{"formula": "wurtzite Al0.67Sc0.33N(0001) capacitor with short-circuited Mo(110) electrodes", "case": "8 cation planes thick, ordered alloy with zigzag chains of the rarer cation, bcc Mo strained to fit the film, abrupt single-domain model, with 1/3 N added for each outermost cation at its top interface, polarized toward the top interface", "xc": "r2SCAN+rVV10", "remark": "not checked against measurements", "out-of-plane polarization in the film's middle as a share of the bulk's [%]": 103}